First-principles data

Task: estimate the r2SCAN result for Sc2TiZn (P4/mmm).
Answer: density of states within about 0.2 eV of the Fermi energy 0.879 states/eV per atom and average Fermi velocity 2.346 10⁵ m/s

Task: estimate the PBEsol result for ordered ZnS0.4Se0.4Te0.2 (R3m, No. 160).
Answer: lowest optical phonon frequency at Γ (imaginary shown as negative) 34.14 1/cm

Q: What does MS2 give for Cu3PS4 (P-43m, No. 215) (remark: doubtful: the gap is so narrow that the bands may be crossed or inverted)?
A: The computed Eg^dir is 0.593 eV.

Q: What does PBEsol give for Rb3CrO3F3 (R3, No. 146) (fixed Rb3MoO3F3 cell)?
A: The lowest optical phonon frequency at Γ (imaginary shown as negative) is 61.44 1/cm.

Q: What does PBEsol give for CaLa2Cu intermetallic (P4/mmm, No. 123)?
A: The ΔEf is 0.0 eV/atom.

Task: estimate the r2SCAN result for NaSbTe2 (R3m, No. 160).
Answer: harmonic mean of the directional hole effective masses 0.515 mₑ

Q: What does r2SCAN give for GaAl2Ge (R3m)?
A: The density of states within about 0.2 eV of the Fermi energy is 0.237 states/eV per atom, the average Fermi velocity is 11.14 10⁵ m/s, the direction-averaged Drude plasma frequency is 6.722 eV, the ab-plane unscreened plasma frequency is 6.911 eV, the ħω_p,c is 6.327 eV and the ρ0λ averaged over transport directions is 13.37 10⁻¹⁶ Ω m².

Q: What does PBEsol give for MgAl2Se3S (Cm)?
A: The ΔEf is -1.0 eV/atom.

Task: estimate the PET-OMAD-S (machine-learned potential) result for ordered HgS0.25Se0.5Te0.25 (C2/m, No. 12).
Answer: bulk modulus 65 GPa

Q: What does r2SCAN give for KRb3BrCl3F4 (Amm2, No. 38)?
A: The average Br nearest-neighbor distance is 2.235 Å.

Task: estimate the PBEsol result for anti-CdI2-type Ti2O.
Answer: ρ(300 K) 23 uOhm cm

Task: estimate the LDA result for the magnesium tin oxide Mg2SnO4 (C2/m, No. 12).
Answer: volume per atom 13 Å³ per atom